Computed values

Crystal	Space group	Case	Functional	Remark	Binding energy of interstitial Cl to the vacancy (positive if they attract, without zero-point energy) [eV]	Binding energy of interstitial Cl to the vacancy (positive if they attract, with zero-point energy from r2SCAN) [eV]
hexagonal WC	P-6m2	bound Cl–vacancy pair, with the vacancy on the C site,, Cl next to 6 W and 8 C	RPBE on rescaled r2SCAN geometries	not checked against measurements; the small cell strains the interstitial, raising its energy	7.33	7.32
hexagonal V2AlC	P6_3/mmc	bound Cl–vacancy pair, with the vacancy on the C site,, Cl next to 6 V	PBEsol on rescaled r2SCAN geometries	not checked against measurements	2.29	2.28